Computed values

harmonic transition-state theory on r2SCAN+rVV10//rev-vdW-DF2 gives RuI₂* → RuI* + I* on Ru(0001) (remark: the same calculation in rev-vdW-DF2 missed its lab check on barriers; a pose with a barely broken bond is lower) a log10 of the backward rate constant in s⁻¹ (300 °C, per site at unit coverages) of 11.4.

harmonic transition-state theory on RPBE//rev-vdW-DF2 gives MoHO₂I* + H* → MoO₂I* + H₂* on Mo(110) (remark: a bond is so stretched that an adsorbate may be little more than its pieces; only an estimate, as no saddle converged) a log10 of the backward rate constant in s⁻¹ (300 °C, per site at unit coverages) of 9.4.

harmonic transition-state theory on rev-vdW-DF2 gives the reaction HI* + O* → OH* + I* on Rh(111) (remark: this method missed its lab check on barriers) a log10 of the backward rate constant in s⁻¹ (300 °C, per site at unit coverages) of -0.7.

harmonic transition-state theory on RPBE//rev-vdW-DF2 predicts that the reaction SiBr3N(CH3)2* → SiBr2N(CH3)2* + Br* on Si-terminated C49-TiSi2(021) (axes a < c < b) has a log10 of the backward rate constant in s⁻¹ (300 °C, per site at unit coverages) of 0.3 and a log10 of the reaction probability per collision from the gas (300 °C) of -15.6.

harmonic transition-state theory on r2SCAN+rVV10//rev-vdW-DF2 gives the surface reaction COOH(ad) → CO(ad) + OH(ad) on Si-terminated MoSi₂(101̄1) (hexagonal phase) (remark: the same calculation in rev-vdW-DF2 missed its lab check on barriers) a log10 of the backward rate constant in s⁻¹ (300 °C, per site at unit coverages) of -5.3.